Crystal & Space group & Theory & Remark & TaAg$_{2}$Cu–TaPd$_{2}$Cu mixing energy (P4/mmm endmembers as reference) [meV atom⁻¹] \\
\hline
Ta$_{4}$Ag$_{7}$PdCu$_{4}$ & #107 & N12 & doubtful & -0.378 \\